Calculated properties

ωB97M-V//ωB97X-D3(BJ) predicts that the gas-phase silylation Ni(tmeda)Cl2 + Si2H6 → Ni(tmeda)(SiH3)Cl + SiH3Cl (tmeda: tetramethylethylenediamine) has a κ_Eck at 100 °C for the highest TS along the path on the singlet PES of 1, a κ_Eck at 200 °C for the highest TS along the path on the singlet PES of 1, a κ_Eck at 300 °C for the highest TS along the path on the singlet PES of 1 and a κ_Eck at 400 °C for the highest TS along the path on the singlet PES of 1.
transition-state theory on optB88-vdW//r²SCAN+rVV10 predicts that the reaction O-H* + Ru(EtCp)(NC4H4) → O-Ru(EtCp)* + pyrrole (Ru(EtCp)(NC4H4) = (ethylcyclopentadienyl)(pyrrolyl)ruthenium) on methylated amorphous SiO2 (a model of SiOCH), with 2.8 Si-CH3 and 1.4 OH per nm² (1.45 nm² cell, gas at 10 Pa) (remark: r2SCAN+rVV10 missed its lab check on sticking probabilities; one patch of a glass that a learned potential made; the slab may have a lower form) has an Arrhenius Ea of the reaction from the adsorbed state at 250 °C of 1.11 eV, a log10 of the forward rate constant from the adsorbed state (s⁻¹) at 250 °C of 1.6, a log10 kr (reverse reaction, kr in s⁻¹) at 250 °C of 8.5 and a log10 of the reactive sticking coefficient at 250 °C of -8.2.